Computed values

r2SCAN+rVV10 gives the reaction Si-O + HCl → Si-Cl + H-O of one molecule with one Si-O bond in Si27C18O45H54 model of porous organosilicate glass (SiCOH) with two methyls for every three silicon atoms (unreacted molecule next to one representative bond, d(Si–O) = 1.62 Å, ∠Si–O–Si = 141°, attacked Si bound to 3 O + 1 C, leaving O to 2 Si) (remark: the glass is a bond-switching model) a distance from the attacked Si to the leaving O of 1.64 Å, a distance from the attacked Si to the molecule's Cl of 4.11 Å, a distance from the molecule's Cl to the transferred H of 1.30 Å and a distance from the leaving O to the transferred H of 1.91 Å.
r2SCAN+rVV10 gives the reaction Si-O + NH3 → Si-NH2 + H-O of one molecule with one Si-O bond in amorphous SiO2 with one OH group per six Si atoms (Si36O75H6 model) (single typical site, bond length 1.61 Å, target Si coordination: 4 O, leaving O coordination: 2 Si, bond angle at O: 134°, molecule alongside but not yet reacted) (remark: the glass is a bond-switching model) a distance from the attacked Si to the leaving O of 1.61 Å, a distance from the attacked Si to the molecule's N of 5.35 Å, a distance from the molecule's N to the transferred H of 1.02 Å and a distance from the leaving O to the transferred H of 5.25 Å.
r2SCAN+rVV10 predicts that the reaction Si-O + H2 → Si-H + H-O of one molecule with one Si-O bond in organosilicate glass (SiCOH) with one methyl group to each Si (modelled as Si22C22O33H66) (at one 1.64 Å bond picked as typical, with the attacked Si bonded to 2 O and 2 C, and the leaving O to 2 Si at an angle of 149° to the bond, in the product) (remark: the glass is a bond-switching model) has a distance from the attacked Si to the leaving O of 3.60 Å, a distance from the attacked Si to the molecule's attacking H of 1.49 Å, a distance from the molecule's attacking H to the transferred H of 3.29 Å and a distance from the leaving O to the transferred H of 0.97 Å.
r2SCAN+rVV10 predicts that the reaction Si-O + H2O → Si-OH + H-O of one molecule with one Si-O bond in HfSiO4 with an amorphous structure (at one 1.65 Å bond picked for a low transition state, with the attacked Si bonded to 4 O, and the leaving O to 1 Si and 2 Hf at angles of 102° and 127° to the bond, with the molecule beside it, before it reacts) (remark: a learned potential made the glass; other bonds change too) has a distance from the attacked Si to the leaving O of 1.64 Å, a distance from the attacked Si to the molecule's O of 2.90 Å, a distance from the molecule's O to the transferred H of 0.98 Å and a distance from the leaving O to the transferred H of 2.03 Å.
r2SCAN+rVV10 gives the reaction Si-O + H2O → Si-OH + H-O of one molecule with one Si-O bond in amorphous organosilica (SiCOH) with a quarter of its siloxane linkages replaced by Si-CH2-Si (represented by Si32C16O48H32) (after reaction at a typical Si–O bond with length 1.64 Å and Si–O–Si angle 131°, attacked Si initially having 2 O and 2 C neighbors, leaving O having 2 Si) (remark: the glass is a bond-switching model) a distance from the attacked Si to the leaving O of 3.08 Å, a distance from the attacked Si to the molecule's O of 1.65 Å, a distance from the molecule's O to the transferred H of 3.39 Å and a distance from the leaving O to the transferred H of 0.97 Å.
r2SCAN+rVV10 predicts that the reaction Si-O + HF → Si-F + H-O of one molecule with one Si-O bond in Al2SiO5 with an amorphous structure (at one 1.61 Å bond picked for a low product, with the attacked Si bonded to 4 O, and the leaving O to 1 Si and 1 Al at an angle of 155° to the bond, in the product) (remark: a learned potential made the glass; other bonds change too; the molecule splits at another bond first) has a distance from the attacked Si to the leaving O of 3.14 Å, a distance from the attacked Si to the molecule's F of 1.69 Å, a distance from the molecule's F to the transferred H of 3.07 Å and a distance from the leaving O to the transferred H of 0.97 Å.
r2SCAN+rVV10 predicts that the reaction Si-O + H2O → Si-OH + H-O of one molecule with one Si-O bond in Si4O5N2 with an amorphous structure (state: reactant complex, site: one bond picked for low ETS, r = 1.64 Å, attacked Si coordination: 3 O + 1 N, leaving O coordination: 2 Si at 94° to the bond) (remark: a learned potential made the glass) has a distance from the attacked Si to the leaving O of 1.65 Å, a distance from the attacked Si to the molecule's O of 3.20 Å, a distance from the molecule's O to the transferred H of 0.97 Å and a distance from the leaving O to the transferred H of 2.05 Å.
r2SCAN+rVV10 predicts that the reaction Si-O + NH3 → Si-NH2 + H-O of one molecule with one Si-O bond in amorphous Si42C10O64 cell representing H-free SiOC with 9 at.% C (unreacted molecule next to one representative bond, d(Si–O) = 1.66 Å, ∠Si–O–Si = 129°, attacked Si bound to 3 O + 1 C, leaving O to 2 Si) (remark: the glass is a bond-switching model; other bonds change too) has a distance from the attacked Si to the leaving O of 1.63 Å, a distance from the attacked Si to the molecule's N of 4.03 Å, a distance from the molecule's N to the transferred H of 1.02 Å and a distance from the leaving O to the transferred H of 3.40 Å.
r2SCAN+rVV10 gives the reaction Si-O + HF → Si-F + H-O of one molecule with one Si-O bond in methyl-terminated OSG (SiCOH) with Me/Si ≈ 0.33 (Si30C10O55H30 cell) (state: reactant complex, site: one bond picked for low ETS, r = 1.64 Å, attacked Si coordination: 3 O + 1 C, leaving O coordination: 2 Si at 124° to the bond) (remark: the glass is a bond-switching model) a distance from the attacked Si to the leaving O of 1.67 Å, a distance from the attacked Si to the molecule's F of 3.32 Å, a distance from the molecule's F to the transferred H of 0.96 Å and a distance from the leaving O to the transferred H of 1.66 Å.
r2SCAN+rVV10 gives the reaction Si-O + H2O → Si-OH + H-O of one molecule with one Si-O bond in La2Si2O7 with an amorphous structure (at one 1.59 Å bond picked as typical, with the attacked Si bonded to 4 O, and the leaving O to 1 Si and 2 La at angles of 95° and 119° to the bond, with the molecule beside it, before it reacts) (remark: a learned potential made the glass; other bonds change too) a distance from the attacked Si to the leaving O of 1.60 Å, a distance from the attacked Si to the molecule's O of 2.69 Å, a distance from the molecule's O to the transferred H of 0.97 Å and a distance from the leaving O to the transferred H of 2.06 Å.
r2SCAN+rVV10 predicts that the reaction Si-O + HBr → Si-Br + H-O of one molecule with one Si-O bond in amorphous Si2N2O (at one 1.63 Å bond picked for a low transition state and for a low product, with the attacked Si bonded to 3 O and 1 N, and the leaving O to 2 Si at an angle of 120° to the bond, at the transition state) (remark: a learned potential made the glass; the attacked bond doesn't fully break) has a distance from the attacked Si to the leaving O of 1.73 Å, a distance from the attacked Si to the molecule's Br of 3.13 Å, a distance from the molecule's Br to the transferred H of 1.77 Å and a distance from the leaving O to the transferred H of 1.10 Å.
r2SCAN+rVV10 predicts that the reaction Si-O + NH3 → Si-NH2 + H-O of one molecule with one Si-O bond in amorphous MgSiO3 (at one 1.63 Å bond picked as typical, with the attacked Si bonded to 4 O, and the leaving O to 2 Si at an angle of 125° to the bond, at the transition state) (remark: a learned potential made the glass; other bonds change too) has a distance from the attacked Si to the leaving O of 1.98 Å, a distance from the attacked Si to the molecule's N of 1.97 Å, a distance from the molecule's N to the transferred H of 1.45 Å and a distance from the leaving O to the transferred H of 1.05 Å.
r2SCAN+rVV10 predicts that the reaction Si-O + HCl → Si-Cl + H-O of one molecule with one Si-O bond in SiO2 with an amorphous structure (at one typical 1.61 Å bond of the attacked SiO4 unit, leaving O shared by 2 Si with a bond angle of 158°, product-state values) (remark: a learned potential made the glass) has a distance from the attacked Si to the leaving O of 3.27 Å, a distance from the attacked Si to the molecule's Cl of 2.04 Å, a distance from the molecule's Cl to the transferred H of 2.36 Å and a distance from the leaving O to the transferred H of 0.96 Å.
r2SCAN+rVV10 predicts that the reaction Si-O + H2O → Si-OH + H-O of one molecule with one Si-O bond in ZrSiO4 with an amorphous structure (at one 1.64 Å bond picked as typical, with the attacked Si bonded to 4 O, and the leaving O to 1 Si and 2 Zr at angles of 113° and 132° to the bond, in the product) (remark: a learned potential made the glass; other bonds change too) has a distance from the attacked Si to the leaving O of 2.58 Å, a distance from the attacked Si to the molecule's O of 1.88 Å, a distance from the molecule's O to the transferred H of 3.86 Å and a distance from the leaving O to the transferred H of 0.97 Å.
r2SCAN+rVV10 predicts that the reaction Si-O + H2O → Si-OH + H-O of one molecule with one Si-O bond in fluorosilicate glass (SiOF) with 7% F (modelled as Si36F8O68) (at one 1.63 Å bond picked as typical, with the attacked Si bonded to 4 O, and the leaving O to 2 Si at an angle of 130° to the bond, in the product) (remark: the glass is a bond-switching model) has a distance from the attacked Si to the leaving O of 2.89 Å, a distance from the attacked Si to the molecule's O of 1.62 Å, a distance from the molecule's O to the transferred H of 2.56 Å and a distance from the leaving O to the transferred H of 0.97 Å.
r2SCAN+rVV10 gives the reaction Si-O + H2O → Si-OH + H-O of one molecule with one Si-O bond in amorphous SiOCN with 11% H (modelled as Si40O40N18C10H14) (at one 1.62 Å bond picked as typical, with the attacked Si bonded to 3 O and 1 N, and the leaving O to 2 Si at an angle of 120° to the bond, with the molecule beside it, before it reacts) (remark: the glass is a bond-switching model) a distance from the attacked Si to the leaving O of 1.62 Å, a distance from the attacked Si to the molecule's O of 6.29 Å, a distance from the molecule's O to the transferred H of 0.97 Å and a distance from the leaving O to the transferred H of 5.27 Å.
r2SCAN+rVV10 predicts that the reaction Si-O + H2O → Si-OH + H-O of one molecule with one Si-O bond in phosphosilicate glass with one P to eight Si (modelled as Si32P4O74) (at one 1.62 Å bond picked for a low transition state, with the attacked Si bonded to 4 O, and the leaving O to 2 Si at an angle of 132° to the bond, with the molecule beside it, before it reacts) (remark: the glass is a bond-switching model) has a distance from the attacked Si to the leaving O of 1.66 Å, a distance from the attacked Si to the molecule's O of 1.98 Å, a distance from the molecule's O to the transferred H of 0.97 Å and a distance from the leaving O to the transferred H of 2.24 Å.
r2SCAN+rVV10 predicts that the reaction Si-O + HF → Si-F + H-O of one molecule with one Si-O bond in glassy SiO_x at x = 1.5 (Si44O66 structural model) (single typical site, bond length 1.64 Å, target Si coordination: 4 O, leaving O coordination: 2 Si, bond angle at O: 124°, molecule alongside but not yet reacted) (remark: the glass is a bond-switching model) has a distance from the attacked Si to the leaving O of 1.64 Å, a distance from the attacked Si to the molecule's F of 4.54 Å, a distance from the molecule's F to the transferred H of 0.96 Å and a distance from the leaving O to the transferred H of 6.26 Å.
r2SCAN+rVV10 predicts that the reaction Si-O + HF → Si-F + H-O of one molecule with one Si-O bond in borophosphosilicate glass with three B and two P to 14 Si (modelled as Si28B6P4O75) (at one 1.62 Å bond picked as typical, with the attacked Si bonded to 4 O, and the leaving O to 2 Si at an angle of 143° to the bond, with the molecule beside it, before it reacts) (remark: the glass is a bond-switching model) has a distance from the attacked Si to the leaving O of 1.61 Å, a distance from the attacked Si to the molecule's F of 2.89 Å, a distance from the molecule's F to the transferred H of 0.95 Å and a distance from the leaving O to the transferred H of 2.97 Å.
r2SCAN+rVV10 predicts that the reaction Si-O + HF → Si-F + H-O of one molecule with one Si-O bond in borosilicate glass with an atomic ratio B:Si = 4:15 (modeled as Si30B8O72) (single site picked for low TS energy, d(Si–O) = 1.62 Å, attacked Si coordination 4 O, leaving O coordination 2 Si, ∠Si–O–Si = 130°, results for the product) (remark: the glass is a bond-switching model; the attacked bond doesn't fully break) has a distance from the attacked Si to the leaving O of 1.82 Å, a distance from the attacked Si to the molecule's F of 1.70 Å, a distance from the molecule's F to the transferred H of 2.16 Å and a distance from the leaving O to the transferred H of 1.01 Å.
r2SCAN+rVV10 gives the reaction Si-O + H2O → Si-OH + H-O of one molecule with one Si-O bond in Na2Si2O5 with an amorphous structure (at one 1.57 Å bond picked for a low transition state, with the attacked Si bonded to 4 O, and the leaving O to 1 Si and 3 Na at angles of 92°, 100° and 147° to the bond, in the product) (remark: a learned potential made the glass; other bonds change too; the attacked bond doesn't fully break) a distance from the attacked Si to the leaving O of 1.72 Å, a distance from the attacked Si to the molecule's O of 1.70 Å, a distance from the molecule's O to the transferred H of 3.31 Å and a distance from the leaving O to the transferred H of 0.97 Å.